DFT (LDA) predicts that In2SeBr4 (space group I4/mmm) has a bulk modulus of 20 GPa. N12 gives CsRbPdCl4 (space group Pmmm) a bulk modulus of 10 GPa.